Within DFT-r2SCAN, NaFeO3 (R-3c) (on the lattice of NaRuO3) (remark: doubtful: the cells may differ in a second way, such as a distortion that only some of them made, so their differences needn't come from the stated change) is found to have a wavenumber of the lowest-lying optical phonon at the Brillouin zone centre (negative if imaginary) of -323.0 cm^-1.
Within DFT-HSE06, hexagonal LaAlSi (P-6m2) (same cell size and shape as LaAlGe) is found to have a wavenumber of the lowest-lying optical phonon at the Brillouin zone centre (negative if imaginary) of 85.88 cm^-1.
tetragonal Ga3B4P7 (I-4m2) (-1% isotropic strain within the (100) plane) was studied in MACE-MPA-0 (machine-learned potential), where its wavenumber of the lowest-lying optical phonon at the Brillouin zone centre (negative if imaginary) equals 70.45 cm^-1.
tetragonal La2Fe2O3S2 (I4/mmm) was studied in DFT-PBEsol, where its wavenumber of the lowest-lying optical phonon at the Brillouin zone centre (negative if imaginary) equals 74.12 cm^-1.